DFT results

LuAuSn (space group F-43m) | DFT (r2SCAN) | average Bader charge of Lu: 1.73 e | average Bader charge of Au: -1.61 e | average Bader charge of Sn: -0.12 e
Pt8ZnB2 (space group C2/m, monoclinic) | DFT (r2SCAN) | average Bader charge of Pt: -0.26 e | average Bader charge of Zn: 0.72 e | average Bader charge of B: 0.69 e
Nb3Mo2Ru (space group Cmmm, orthorhombic) | DFT (r2SCAN) | average Bader charge of Nb: 0.80 e | average Bader charge of Mo: -0.56 e | average Bader charge of Ru: -1.28 e
K8I3Cl4 (space group C2/m, monoclinic) | r2SCAN+rVV10 | average Bader charge of K: 0.82 e | average Bader charge of I: -0.83 e | average Bader charge of Cl: -0.89 e
V2FePt9 (space group P4/mmm, tetragonal) | DFT (r2SCAN) | average Bader charge of V: 1.43 e | average Bader charge of Fe: 1.03 e | average Bader charge of Pt: -0.43 e
K4PuO6 (space group R-3c, rhombohedral) | DFT (r2SCAN) | average Bader charge of K: 0.86 e | average Bader charge of Pu: 2.73 e | average Bader charge of O: -1.03 e
Cu8SnS8 (space group P-4m2, tetragonal) | DFT (r2SCAN) | average Bader charge of Cu: 0.59 e | average Bader charge of Sn: 1.52 e | average Bader charge of S: -0.79 e
YbZnIn (space group P63/mmc, hexagonal) | DFT (r2SCAN) | average Bader charge of Yb: 1.31 e | average Bader charge of Zn: -0.55 e | average Bader charge of In: -0.76 e
CsPrSiO4 (space group P21/m, monoclinic) | DFT (r2SCAN) | average Bader charge of Cs: 0.88 e | average Bader charge of Pr: 2.24 e | average Bader charge of Si: 3.28 e | average Bader charge of O: -1.60 e
Pd3Ge (space group Pm-3m) | DFT (r2SCAN) | average Bader charge of Pd: -0.17 e | average Bader charge of Ge: 0.50 e
Ir2AuGa2 (space group P4/mbm, tetragonal) | DFT (r2SCAN) | average Bader charge of Ir: -0.73 e | average Bader charge of Au: -0.15 e | average Bader charge of Ga: 0.81 e
Ca2MgGa7 (space group P-4m2, tetragonal) | DFT (r2SCAN) | average Bader charge of Ca: 1.40 e | average Bader charge of Mg: 1.50 e | average Bader charge of Ga: -0.61 e